DFT results

[r2SCAN+rVV10] ScSb(100) grown on AgAlO2(10-10) (remark: this method failed a lab check: work of separation): ideal work of separation (W_sep) = 1.02 J/m2
[r2SCAN+rVV10] YMg(100) grown on B6O(10-11), coincidence cell 2: shortest film–substrate distance = 2.23 Å, interface dipole Δ = -1.86 eV
[r2SCAN+rVV10] LaCuO3(01-12) grown on SmSF(001): shortest film–substrate distance = 2.35 Å, interface dipole Δ = -0.512 eV
[r2SCAN+rVV10] Pmn21 AgCu2PS4(110) on C2/m As2Te3(001), fit 3: ideal work of separation (W_sep) = 0.361 J/m2, shortest film–substrate distance = 2.45 Å, interface dipole Δ = 0.301 eV